DFT results

amorphous SiO2 with 4.1 OH per nm², band of the antisymmetric C-H stretch of CH3 bonded to N (the higher in wavenumber of 2 such; 4 modes per cell) at the reacting site before the step O-H* + O-Hf(C5H5)(NMe2)2* → (O)2Hf(C5H5)(NMe2)* + HNMe2 (earlier: HfCp(NMe2)3 binds at O-H and loses NMe2 as HNMe2), 1.5 nm² cell
functional: rev-vdW-DF2
remark: such values missed their lab check in r2SCAN+rVV10; one small patch, and a learned potential made the glass
intensity-weighted centroid of the harmonic frequencies: 2984 cm^-1

β-Si3N4(0001) with no adsorbed species, band of the rock of CH3 bonded to C (mixed with the rock of CH3 bonded to N; rock of CH2 bonded to C and N; the 2nd highest in wavenumber of 4 such; 3 modes per cell) at the reacting site after the step Hf(NEtMe)4 → Hf(NEtMe)3* + NEtMe*, computational cell 1.5 nm² in area
functional: rev-vdW-DF2
remark: such values missed their lab check in r2SCAN+rVV10; the product may have lower forms
intensity-weighted centroid of the harmonic frequencies: 1077 cm^-1

silicon (001) (clean, 2x1 reconstruction), band of the Si-H stretch of SiH bonded to two Cl and Ge (one mode per cell) at the reacting site after the step SiH2Cl2(g) → SiHCl2* + H* (at the two atoms of one dimer (bare Ge and bare Ge)), computational cell 2.4 nm² in area
functional: r2SCAN+rVV10
remark: the product may have lower forms
harmonic wavenumber: 2207 cm^-1
band position with Morse anharmonic correction: 2125 cm^-1
harmonic vibrational frequency upon H-to-D isotopic substitution: 1588 cm^-1

α-Al2O3 (R-3c), C on Al's site next to Ca on Al's site, charge -2, C1 symmetry, local vibrational mode: the 2nd highest of 2, mainly a stretch of O-C
functional: DFT-r2SCAN
remark: its lab check passed, but had no case like this
harmonic wavenumber: 1000 cm^-1
harmonic LVM frequency (defect carbon as ¹³C instead of ¹²C): 978 cm^-1
ω_harm (¹⁶O→¹⁸O, one O at 1.39 Å from defect C): 987 cm^-1